At the r2SCAN with HSE06 band edges level, LaTe on Si(111) (remark: this method failed its lab check) shows an n-SBH of 0.70 eV and a p-SBH of 0.41 eV.
According to r2SCAN+rVV10 with HSE06 band edges, Ge2Sb2Te5(0001) contacted by β-W(111) (remark: this method failed a lab check: a barrier's change between two metals on one substrate) has an n-SBH of 0.46 eV and a p-SBH of -0.13 eV.
At the r2SCAN+rVV10 with HSE06 band edges level, Ba3V2O8(01-12) contacted by cubic TaN(100) (remark: this method failed a lab check: a barrier's change between two metals on one substrate) shows an n-SBH of 0.55 eV and a p-SBH of 4.79 eV.
At the r2SCAN with hybrid band edges level, amorphous Sc0.6Ti0.4O1.24N0.31 on GaN (remark: a learned potential made the glass; this method failed a lab check: barrier for electrons) shows a conduction-edge offset (barrier for electrons) of 0.735 eV.
According to r2SCAN+rVV10 with HSE06 band edges, monolayer HfS2 on Al(110) (remark: this method failed a lab check: a barrier's change between two contacts, against spectra) has an n-SBH of 0.272 eV and a p-SBH of 1.781 eV.
According to r2SCAN with HSE06 band edges, CaSi2/ZnO(0001) (remark: this method failed its lab check) has an n-SBH of -1.09 eV and a p-SBH of 3.59 eV.
At the r2SCAN+rVV10 with HSE06 band edges level, TiCoSb(110) contacted by NiAl(110) (remark: this method failed a lab check: a barrier's change between two metals on one substrate) shows an n-SBH of 0.36 eV and a p-SBH of 1.04 eV.
At the r2SCAN with HSE06 band edges level, Mo3Si/Si(110), with interfacial Ca (remark: this method failed its lab check) shows an n-SBH of 0.39 eV and a p-SBH of 0.73 eV.
According to r2SCAN with HSE06 band edges, Ti2Pd3/ZnO(10-10) (remark: this method failed its lab check) has an n-SBH of -0.21 eV and a p-SBH of 2.71 eV.
According to r2SCAN+rVV10 with HSE06 band edges, monolayer SnS on ZrC(100) (remark: the sheet didn't stay whole; this method failed a lab check: a barrier's change between two contacts, against spectra) has an n-SBH of 1.215 eV and a p-SBH of 0.923 eV.
At the r2SCAN+rVV10 with HSE06 band edges level, the Ti3C2Cl2/single-layer InSe junction (remark: this method failed a lab check: a barrier's change between two contacts, against spectra) shows an n-SBH of 0.548 eV and a p-SBH of 1.864 eV.
At the r2SCAN+rVV10 with HSE06 band edges level, I41md TaP(001) on Fm-3m ScN(100) (remark: this method failed a lab check: a barrier's change between two metals on one substrate) shows an n-SBH of 0.23 eV and a p-SBH of 0.69 eV.